DFT results

PBEsol run on Ga4 Pt2 Sc1 (space group #166) finished: incompressibility = 136 GPa
HSE06 run on La2 Rh1 (space group #164) finished: incompressibility = 22 GPa